{"formula": "CaSrP2Te3Se3", "sg": "P1", "xc": "PET-MAD-S 1.6+D3(BJ) (machine-learned potential)", "bulk modulus [GPa]": 25}
{"formula": "Ti3Si5Ge", "sg": "C2", "xc": "HSE", "volume [Å³/atom]": 14}